First-principles data

Within HSEsol, neutral interstitial carbon in C (Fmmm) (periodic cell with 24 atoms) is found to have a highest spin magnetic moment among all atomic sites of 0.167 Bohr magnetons.

N substituting for O (site 1 of 2) in ScAl3O6 (R3) (1 in 24) was studied in HSE06, where its computed widest DOS gap near the Fermi level E<sub>F</sub> equals 3.601 eV, its computed HOMO-LUMO gap equals 3.033 eV, its net spin magnetisation per cell equals 1 Bohr magnetons and its highest spin magnetic moment among all atomic sites equals 0.603 Bohr magnetons.

The (10-11) surface of BaCd2P2 (P-3m1) (6.9 Å film) was studied in PBE, where its ionization potential equals 3.65 eV.

Within LDA+U, the CuCrS<sub>2</sub>(11-20) surface (R3m) (5.3 Å thick film) is found to have a magnetization M of 0.75 μB per atom.